Compound  Symmetry  Case  Theory  Electron affinity χ [eV]
InGaAlAs3  P3m1  (11-20) surface, 6.2 Å film  DFT (PBEsol)  4.85